| Crystal | Space group | Functional | Formation energy per atom [eV atom⁻¹] |
|---|---|---|---|
| ordered MgSe0.8Te0.2 | I-4m2 | PBEsol | -1.13 |
| Mg2ZrSiO6 | R3 | SevenNet-0+D3(BJ) (machine-learned potential) | -2.95 |
| SnLi4SiAs4 | Amm2 | PBEsol | -0.10 |
| HgCd5S2Se4 | P3m1 | PET-OMat-S (machine-learned potential) | -0.55 |